Calculated properties

* ordered Hf₀.₅Zr₀.₅O₂ (space group Pc, monoclinic), complex of a W-on-Hf substitution and a Hf vacancy defect (W_Hf–v_Hf), polar orthorhombic phase, Hf and Zr in alternate (001) planes, charge -1, spin 1/2, about C1 symmetry, nucleus: Hf with 7 O at 2.02 to 2.26 Å, 2.12 Å from the atom with the most spin: r²SCAN on HSE06 geometries (remark: this charge is never the stable one; the isotropic part lacks core polarization) isotropic component of the ¹⁷⁷Hf hyperfine tensor -21.0 MHz, ¹⁷⁷Hf anisotropic hyperfine parameter b (A∥ = a + 2b) 0.82 MHz
* monoclinic HfO2 (space group P21/c), F on O's site next to Sc on Hf's site, charge -1, spin 1/2, on the O site with 3 Hf at a mean 2.08 Å, about C1 symmetry, nucleus: Hf with 7 O at 2.04 to 2.24 Å, 3.54 Å from the atom with the most spin: PBEsol on HSE06 geometries (remark: hardly checked against measurements for such a metal; the orbital term is left out, and may be large; the isotropic part lacks core polarization) isotropic component of the ¹⁷⁷Hf hyperfine tensor 11.0 MHz, ¹⁷⁷Hf anisotropic hyperfine parameter b (A∥ = a + 2b) -0.37 MHz